Formula, Symmetry, Functional, Remark, Theoretical min. direct gap [eV]
CdPb3S4, No. 166, BEEF-vdW, -, 0.889
Hg3SSe2, No. 36, SOGGA11, doubtful: the gap is so narrow that the bands may be crossed or inverted, 0.137